At the LDA level, boron nitride in #216 shows a structural energy difference relative to the P63/mmc form of -66.18 meV/atom.

According to GGA-PBE, hafnium nitride in #194 (starting from the NiAs-type structure) (remark: doubtful: it includes the strain energy of another functional's geometry) has a structural energy difference relative to the P63/mmc form of 326.4 meV/atom.